Computed values

4H-carborundum (P63mc), Fe substitutional on C (FeC), 4H phase, quasicubic C site, +2 charge state, spin moment 2 μB, Fe displaced from the lattice site, without scattering by free carriers, defect density 1e20 cm⁻³, direction-averaged
functional: PBEsol (partly with r2SCAN force constants) + T-matrix and Boltzmann transport
remark: the same calculation in r2SCAN missed its lab check on dopants that give free carriers; the defect's scattering is probably a little low; leaves out scattering by the defect's spin or reorientation; may not be converged in the phonon mesh; from a small supercell, whose images affect the defect strongly; rough, as it relaxed to another structure than r2SCAN's; that move may be an artifact of one k-point; sensitive to a small gap between the defect's levels
κL reduction at room temperature: 73 %
defect contribution to the thermal resistivity at room temperature: 6.3 m K/kW